First-principles data

formula; space group; system; functional; result; measured
Ni2In-type MnFeGe; -; -; DFT-r2SCAN; "unit cell dimension a 4.186 Å; unit-cell parameter c 5.275 Å; volumetric mass density 7.609 g cm⁻³; ⟨dNN⟩ 2.490 Å; d_max from Mn to its first coordination shell 2.753 Å"; a = 4.104, c = 5.223 Å (MnGeNi type, hexagonal)
CoSi2; I4/mcm; -; OFR2; DOS within ~0.2 eV of EF 0.347 states/eV per atom; -
MnRhAs; P-62m; spins up-up-down; DFT (LDA); net spin moment 0.33 μB per atom; -
MnAl12; Im-3; -; r2SCAN+rVV10; calculated E_gap 0.00 eV; -